Task: estimate the r2SCAN result for PtCuAg2 [Pmm2].
Answer: volume 15.4 Å³/atom

Task: estimate the r2SCAN result for BaCoAm2S5 [I4/mcm].
Answer: volume 22.5 Å³/atom

Q: What does r2SCAN give for DyHoO2Te [P2_1/m]?
A: The volume is 20.1 Å³/atom.

Q: What does r2SCAN+rVV10 give for Tl2PbAt4 [Cmmm]?
A: The volume is 47.8 Å³/atom.

Q: What does r2SCAN give for SrAgAu2Ga2 [P-3m1]?
A: The volume is 21.1 Å³/atom.

Task: estimate the r2SCAN result for Sr2AgNpS5 [Cmc2_1].
Answer: volume 24.4 Å³/atom

Task: estimate the r2SCAN result for La3Rh2Cu2Si4 [Immm].
Answer: volume 19.6 Å³/atom

Q: What does r2SCAN give for HfPt2Zn [Pmmn]?
A: The volume is 16.0 Å³/atom.

Q: What does r2SCAN+rVV10 give for RbTlCaCl6 [P312]?
A: The volume is 32.1 Å³/atom.

Task: estimate the r2SCAN+rVV10 result for La4Bi2PSe [P2/m].
Answer: volume 31.9 Å³/atom

Task: estimate the r2SCAN result for SrErF5 [C2/c].
Answer: volume 13.3 Å³/atom

Q: What does r2SCAN+rVV10 give for RbSeH [P2_1/m]?
A: The volume is 28.2 Å³/atom.

Q: What does r2SCAN+rVV10 give for Cs2Np2VSe6 [C2/m]?
A: The volume is 32.6 Å³/atom.

Task: estimate the r2SCAN+rVV10 result for TlAuNpTe3 [P2_1/m].
Answer: volume 32.5 Å³/atom

Q: What does r2SCAN+rVV10 give for C12H5Cl2F4Hg2NO2 [P2_1]?
A: The volume is 12.9 Å³/atom.

Q: What does r2SCAN give for Y3Ag [P4/mmm]?
A: The volume is 29.0 Å³/atom.

Task: estimate the r2SCAN result for YZrNbN3 [P2_1/m].
Answer: volume 12.4 Å³/atom

Q: What does r2SCAN give for YSc2GeC [P4/mmm]?
A: The volume is 19.1 Å³/atom.

Q: What does r2SCAN+rVV10 give for SbP (antimony phosphide) [C2/m]?
A: The volume is 26.9 Å³/atom.

Q: What does r2SCAN+rVV10 give for NaPb2SbBr8 [P2/m]?
A: The volume is 33.9 Å³/atom.

Q: What does r2SCAN give for Y3ScIn2 [Cmmm]?
A: The volume is 27.2 Å³/atom.

Task: estimate the r2SCAN result for Ag5Au2Zn [Pbam].
Answer: volume 16.9 Å³/atom

Q: What does r2SCAN+rVV10 give for K2BaPbBi2 [Pmc2_1]?
A: The volume is 39.9 Å³/atom.

Task: estimate the r2SCAN result for Ta4NbMo [C2/m].
Answer: volume 17.6 Å³/atom

Task: estimate the r2SCAN result for SmRhSn [P-62m].
Answer: volume 21.7 Å³/atom

Task: estimate the r2SCAN result for BaSrPdAu [F-43m].
Answer: volume 28.6 Å³/atom

Q: What does r2SCAN give for LaYAu4 [P4/mmm]?
A: The volume is 22.4 Å³/atom.

Q: What does r2SCAN give for BaAu2ZnGa [I-4m2]?
A: The volume is 23.0 Å³/atom.

Q: What does r2SCAN give for TiCrB4 [Immm]?
A: The volume is 8.2 Å³/atom.

Task: estimate the r2SCAN result for Sc4MgAl3 [P4/mmm].
Answer: volume 20.0 Å³/atom

Task: estimate the r2SCAN result for MnZn6Al [P4/mmm].
Answer: volume 14.4 Å³/atom

Task: estimate the r2SCAN result for Pt2B [Fddd].
Answer: volume 13.1 Å³/atom